formula & space group & case & method & remark & result \\
\hline
WSiC2 & P3m1 & neutral C-on-W antisite (site 2 of 2), 32-atom cell & PBE & - & density of states N(E) averaged over approximately E$_F$ ± 0.4 eV 0.307 states/eV per atom \\
ordered Hf$_{0.25}$Ti$_{0.75}$Si & Pm, No. 6 & Ta dopant on a Hf site ($\mathrm{Ta_{Hf}}$), on 1 of 4 sublattice sites & AM05 & - & density of states N(E) averaged over approximately E$_F$ ± 0.4 eV 0.378 states/eV per atom \\
NbSnS$_4$ & C2/m, No. 12 & - & PBE+D3(BJ) & - & density of states N(E) averaged over approximately E$_F$ ± 0.4 eV 0.349 states/eV per atom \\
NbWSe$_4$ & P$\bar{6}$m2, No. 187 & neutral Se-site vacancy ($\mathrm{V_{Se}}$) (next to 3 W), 24 atoms/cell & r2SCAN & doubtful & density of states N(E) averaged over approximately E$_F$ ± 0.4 eV 0.457 states/eV per atom \\
Ba$_{10}$InAl$_{10}$Bi & Pmm2, No. 25 & Y dopant on a Ba site ($\mathrm{Y_{Ba}}$) (next to 6 Al, 7 Ba, 2 Bi and 1 In), 10% Y-doped & r2SCAN & - & density of states N(E) averaged over approximately E$_F$ ± 0.4 eV 0.471 states/eV per atom \\
PdCd$_3$ & Pm$\bar{3}$m, No. 221 & Cu dopant on a Pd site ($\mathrm{Cu_{Pd}}$), on 1 of 8 sublattice sites & PBE & doubtful & density of states N(E) averaged over approximately E$_F$ ± 0.4 eV 0.314 states/eV per atom \\
TiW & Pm-3m & neutral W vacancy, 32-atom cell & LAK & - & density of states N(E) averaged over approximately E$_F$ ± 0.4 eV 1.363 states/eV per atom \\
TiRu2GeO8 & Immm & - & PBEsol & - & density of states N(E) averaged over approximately E$_F$ ± 0.4 eV 0.562 states/eV per atom; highest spin magnetic moment among all atomic sites 0.001 μ_B \\
Ba3ZrNb2O9 & P-3m1 & - & PBE & - & density of states N(E) averaged over approximately E$_F$ ± 0.4 eV 0.225 states/eV per atom \\
KNaPbP$_2$ & P$\bar{4}$m2, No. 115 & - & PBEsol & - & density of states N(E) averaged over approximately E$_F$ ± 0.4 eV 0.426 states/eV per atom \\
TiPtPd2Si4 & Pm & - & PBE & - & density of states N(E) averaged over approximately E$_F$ ± 0.4 eV 0.352 states/eV per atom \\
LaRh3B & Pm-3m & O substituting for B, 25% O & PW91 & doubtful & density of states N(E) averaged over approximately E$_F$ ± 0.4 eV 0.733 states/eV per atom \\
Heusler FeCo$_2$Ge & Fm$\bar{3}$m, No. 225 & Mn dopant on a Co site ($\mathrm{Mn_{Co}}$), on 1 of 16 sublattice sites & PBE & - & density of states N(E) averaged over approximately E$_F$ ± 0.4 eV 0.662 states/eV per atom; spin polarisation near the Fermi level -32.30 %; total magnetization of the cell 44.42 μ_B; highest spin magnetic moment among all atomic sites 2.866 μ_B \\
RhCo$_2$Ni & Pmm2, No. 25 & - & PBE & - & density of states N(E) averaged over approximately E$_F$ ± 0.4 eV 1.130 states/eV per atom; spin polarisation near the Fermi level -41.12 %; highest spin magnetic moment among all atomic sites 1.893 μ_B \\
Fe$_9$Co$_7$ & Pm$\bar{3}$m, No. 221 & Mn dopant on a Fe site ($\mathrm{Mn_{Fe}}$) (next to 8 Fe), 11.1% Mn-doped & r2SCAN & - & density of states N(E) averaged over approximately E$_F$ ± 0.4 eV 0.391 states/eV per atom; spin polarisation near the Fermi level -30.85 %; total magnetization of the cell 38.86 μ_B; highest spin magnetic moment among all atomic sites 3.153 μ_B \\
GaBPAs & P3m1, No. 156 & - & PBEsol & - & density of states N(E) averaged over approximately E$_F$ ± 0.4 eV 0.129 states/eV per atom \\
VZn$_3$ & Pm$\bar{3}$m, No. 221 & - & r²SCAN+SOC & - & density of states N(E) averaged over approximately E$_F$ ± 0.4 eV 0.491 states/eV per atom \\
TiNb$_2$AlC$_2$ & P3m1, No. 156 & neutral Nb-site vacancy ($\mathrm{V_{Nb}}$) (site 1 of 4), 48 atoms/cell & vdW-DF-cx & - & density of states N(E) averaged over approximately E$_F$ ± 0.4 eV 0.355 states/eV per atom \\
PtCuAl$_4$ & R$\bar{3}$m, No. 166 & neutral Al-site vacancy ($\mathrm{V_{Al}}$) (10-fold site), 24 atoms/cell & PBEsol & - & density of states N(E) averaged over approximately E$_F$ ± 0.4 eV 0.356 states/eV per atom \\
ZrVH$_4$ & R$\bar{3}$m, No. 166 & - & LDA & - & density of states N(E) averaged over approximately E$_F$ ± 0.4 eV 0.524 states/eV per atom \\
RhPt & R$\bar{3}$m, No. 166 & neutral H at an interstitial site ($\mathrm{H_{i}}$), 32 atoms/cell & PBE & - & density of states N(E) averaged over approximately E$_F$ ± 0.4 eV 1.474 states/eV per atom \\
MoAl$_{12}$ & Im$\bar{3}$, No. 204 & neutral Mo-on-Al antisite ($\mathrm{Mo_{Al}}$), 26 atoms/cell & PBEsol & - & density of states N(E) averaged over approximately E$_F$ ± 0.4 eV 0.398 states/eV per atom \\
ordered Hf$_{0.5}$Zr$_{0.5}$N & P$\bar{6}$m2, No. 187 & neutral Hf-site vacancy ($\mathrm{V_{Hf}}$), 36 atoms/cell & PBEsol & - & density of states N(E) averaged over approximately E$_F$ ± 0.4 eV 0.263 states/eV per atom \\
AlB$_4$N$_3$P$_2$ & Cm, No. 8 & neutral N-site vacancy ($\mathrm{V_{N}}$) (site 2 of 3), 30 atoms/cell & optB88-vdW & - & density of states N(E) averaged over approximately E$_F$ ± 0.4 eV 0.128 states/eV per atom \\
TaW$_2$MoSe$_8$ & Pmm2, No. 25 & - & rev-vdW-DF2 & - & density of states N(E) averaged over approximately E$_F$ ± 0.4 eV 0.347 states/eV per atom \\
B1 aluminium arsenide & - & - & LAK & doubtful & density of states N(E) averaged over approximately E$_F$ ± 0.4 eV 0.289 states/eV per atom \\
BaMg2Zn2Si3 & P-4m2 & - & PBE & - & density of states N(E) averaged over approximately E$_F$ ± 0.4 eV 0.159 states/eV per atom \\
Pt$_3$Ni$_5$Si$_8$ & Cm, No. 8 & neutral Ni-site vacancy ($\mathrm{V_{Ni}}$) (site 4 of 4), 32 atoms/cell & optB88-vdW & - & density of states N(E) averaged over approximately E$_F$ ± 0.4 eV 0.300 states/eV per atom \\
A15 Mo$_3$Ir & - & Pt dopant on an Ir site ($\mathrm{Pt_{Ir}}$), 12.5% Pt-doped & r2SCAN & - & density of states N(E) averaged over approximately E$_F$ ± 0.4 eV 1.052 states/eV per atom \\
NbMoSe$_3$Te & P3m1, No. 156 & - & PBE+rVV10L & - & density of states N(E) averaged over approximately E$_F$ ± 0.4 eV 0.476 states/eV per atom \\
MgCu$_2$ & R$\bar{3}$m, No. 166 & In dopant on a Mg site ($\mathrm{In_{Mg}}$), -1.5% biaxial strain in the (111) plane, 1/8 doping & PBEsol & - & density of states N(E) averaged over approximately E$_F$ ± 0.4 eV 0.376 states/eV per atom \\
ordered Hf$_{1.5}$Ti$_{0.5}$CN & P4mm, No. 99 & S dopant on a N site ($\mathrm{S_{N}}$) (next to 2 Hf and 4 Ti), on 1 of 8 sublattice sites & PBE & - & density of states N(E) averaged over approximately E$_F$ ± 0.4 eV 0.217 states/eV per atom \\